Computed values

Q: What does HISS give for oxygen vacancy near the a-Al2O3/a-InGa3Zn2O8 interface (site with 1 Ga and 2 Zn neighbors in amorphous InGa3Zn2O8, 2.6 Å away from interface 1) (remark: one site in one model; a metastable level in HSE06; the same calculation in HSE06 missed its lab check)?
A: The +1/0 trap level above the valence band edge of amorphous InGa3Zn2O8 is 2.62 eV.